DFT results

CH₃O* → CH₃* + O* on Pt(111); RPBE//rev-vdW-DF2; Ea from the adsorbed reactant: 1.43 eV
dissociation step *CHCNCH → *CHNC + *CH on the (101̄1) facet of Ru; optB88-vdW//rev-vdW-DF2 (remark: not checked against measurements); ΔE_rxn (species adsorbed separately): -0.78 eV
free-standing (001) slab of tetragonal (P42/nmc) ZrO₂ with 6 cation layers, hkl in the 3.6 × 3.6 × 5.2 Å cell setting, 2×1 surface supercell, pristine surfaces; HSE06 on r2SCAN+rVV10 geometries (remark: not checked against measurements; the k-mesh can miss a band edge); electron affinity E_vac − EC (bulk EC, avg. of both faces): 3.14 eV
isolated neutral Cd–Pt atom pair, lowest-lying state found, measured from the free-atom dissociation limit; scalar-relativistic Hartree-Fock (remark: not checked against measurements); E_int at R = 0.9 Å: 467.2 eV; E_int at R = 1 Å: 296.9 eV
an NbOI2-type monolayer of NbOBr2, at +4% biaxial strain, relaxed from a polar start; r2SCAN+rVV10 (remark: not checked against measurements); valence band maximum relative to the vacuum above (at X): -5.839 eV; E_CBM at Y w.r.t. the vacuum above the top surface: -4.532 eV
GaSb, Si on the Sb site, charge state -1, free-carrier scattering neglected; PBEsol (partly with r2SCAN force constants) + T-matrix and Boltzmann transport (remark: the same calculation in r2SCAN missed its lab check on dopants that give free carriers; the defect's scattering is probably a little low; the host's gap nearly or wholly closes in this functional); κL at room temperature with 1 × 10¹⁷ defects/cm³: 29.9 W/mK; lattice thermal conductivity at room temperature for a defect concentration of 1 × 10¹⁸ cm⁻³: 29.8 W/mK; κL at room temperature with 1 × 10¹⁹ defects/cm³: 28.7 W/mK; phononic thermal conductivity at room temperature with 1 × 10²⁰ defects per cubic centimeter: 22.1 W/mK; κ_lat(300 K) at a defect concentration of 1×10²¹ cm⁻³: 10.2 W/mK
monoclinic P21/c Hf₀.₅Zr₀.₅O₂ with 12.5% cation-site Nd doping and 3.12% of O sites vacant for charge compensation, zero stress, one Hf₁₄Zr₁₄Nd₄O₆₂ special quasirandom structure (SQS); DFT (LDA) (remark: not checked against measurements); mean electronic dielectric constant: 5.03
interstitial B at the coincidence interface of tetragonal MoSi2(110) with β-Si3N4(0001), one solute atom per 0.53 nm², matched at 3:1 surface cells, rotated by 29.9°, Si3N4 strained by 3.1% and 2.8%; DFT-PBEsol (remark: the same calculation in r2SCAN missed its lab check; an idealized interface, with no sites tried inside the Si3N4; the fracture surfaces are metastable); ΔW_sep per solute atom (Rice-Wang), solute on the MoSi₂ fracture surface, negative for embrittlement: 1.56 eV